Computed values

[DFT-r2SCAN] Al4N3P (space group Cm): hole eff. mass (directional harmonic avg.) = 0.401 mₑ, max. Γ phonon freq. (computed cell) = 661.0 1/cm
[DFT-PBEsol] ZnGa2S2Te2 (space group C2): hole eff. mass (directional harmonic avg.) = 0.229 mₑ, GH = 23.52 GPa, E_Hill = 59.28 GPa, Poisson's ratio (Voigt–Reuss–Hill average) = 0.260, aggregate compressional wave velocity VP = 3.831 km/s
[r2SCAN+D3(BJ)] Pt4S3Se5 (space group P3m1): lowest optical phonon frequency at Γ (imaginary shown as negative) = 22.67 1/cm
[DFT-HSE06] ScBiO4 (space group P2/c) (remark: doubtful: it includes the strain energy of another functional's geometry): ΔEf = -1.98 eV per atom
[DFT-HSE06] Ni2AgAl3 (space group P2/m): calculated band gap Eg = 0.00 eV
[DFT-r2SCAN] PdAuNi2Sn8 (space group I4/mmm): calculated band gap Eg = 0.00 eV
[DFT-PBEsol] Sc2CuGa3 (space group P3m1): basal-plane ρλ = 27.48 10⁻¹⁶ Ω m², c-axis resistivity scaling figure of merit (ρ0λ) = 73.60 10⁻¹⁶ Ω m², Poisson's ratio (Voigt–Reuss–Hill average) = 0.212, aggregate compressional wave velocity VP = 5.587 km/s, aggregate shear-wave velocity VS = 3.378 km/s, θD from the mean sound velocity = 434.3 K
[SOGGA11] LuAu4In (space group Cmmm): ΔEf = -0.52 eV per atom